Computed values

trirutile Cr2TeO6, temperature: 300 by HSE06 hybrid DFT → relative contribution of four-phonon processes to the scattering of heat-carrying modes at 300 K, from the Boltzmann transport equation with HSE06 2.0 %, phonon mean free path at which the normalized cumulative κL reaches 0.5 (BTE with HSE06, T = 300 K) 133.6 nm